DFT results

Ni4GeB (space group #15), (130) face, NSP calculation by r²SCAN => surface energy 1.7 J/m²
CuGaSeS (space group I212121), (101) surface by r²SCAN => surface energy 0.5 J/m²
HgSbP (space group C2), (001) surface by r2SCAN+rVV10 => surface energy 0.4 J/m²
MnNi2 (space group #123), (113) face by r²SCAN => surface energy 2.2 J/m²